Computed values

We ran DFT (r2SCAN) on BeMgS$_2$ (I$\bar{4}$2d) and found that its volume is 18 Å³ per atom.

When RhSbP (P2$_1$/c) is calculated with DFT (r2SCAN), the volume is 18 Å³ per atom.